Calculated properties

With HSE06 ΔSCF on r2SCAN+rVV10 geometries, we obtain for an N atom (in C4H13N2OSn; bonded to 2 C and Sn) of the adsorbed product of the step O-Sn(NMe2)3* + H2O → O-Sn(NMe2)2(OH)* + HNMe2 (earlier: Sn(NMe2)4 binds at O-H and loses NMe2 as HNMe2) on hydroxylated m-HfO2(-111) with terminal and bridging OH coverages of 2.3 and 2.3 nm⁻² (coverage 0.76 × 10¹⁴ cm⁻²) (remark: its lab check passed, but had no case like this; the product may have lower forms) a N 1s BE (vs. E_vac of the adsorbate-free surface, one-point calibration to experiment) of 403.33 eV.